compound, space group, theory, remark, formation energy [eV/atom]
Sb4O7, P-1, PBEsol, -, -1.42
YPd2ZnGa2, P-3m1, PET-MAD-S 1.6 (machine-learned potential), -, -0.72
La4SSe5, Immm, PBEsol, -, -1.95
YIrPtSi2, P4/nmm, r²SCAN+D3(BJ)-ATM, doubtful: it includes the strain energy of another functional's geometry, -1.22
Ca3GeN3, R-3, LDA, doubtful: it includes the strain energy of another functional's geometry, -1.10
LaYAgZn, P4mm, PBEsol, -, -0.30
NbPd, P4/mmm, HSE06, doubtful: it includes the strain energy of another functional's geometry, -0.37
NbPt4Pd2, C2/m, PBEsol, -, -0.39
NbWTe4, Cm, PET-OMat-S (machine-learned potential), doubtful: it includes the strain energy of another functional's geometry, -0.27
La5Y3Bi4As2Te2, Cm, MACE-MPA-0 (machine-learned potential), -, -1.27
Au6Ag2Zn3, C2/m, rVV10+SOC, -, -0.12
VSn2S2Se4, Cm, TM, doubtful: it includes the strain energy of another functional's geometry, -0.50